DFT results

| Crystal | Space group | System | Method | Result |
|---|---|---|---|---|
| reidite (ZrSiO4) | I41/a | +1.5% biaxial strain in the (110) plane, other dimensions held | HSE06 | calculated lowest direct band-gap energy E_dir 6.027 eV; hole conductivity effective mass (directional harmonic mean) 1.619 mₑ; strain-induced change in total energy 6.904 meV atom⁻¹; avg. in-plane stress (+ = tension) 7.824 GPa |
| Bi₂Si₃O₉ | P6₃/m | biaxially strained by +0.75% in the (101̄0) plane | B3PW91 | calculated lowest direct band-gap energy E_dir 5.400 eV |
| C₂H₂N₄O₁₂ | P2₁/c | biaxially strained by -2.4% in the (010) plane | DD-RSH-CAM | calculated lowest direct band-gap energy E_dir 9.281 eV |
| C2H3AgClN | P21/m | at 3 GPa | HSE06+D3 | calculated lowest direct band-gap energy E_dir 4.357 eV |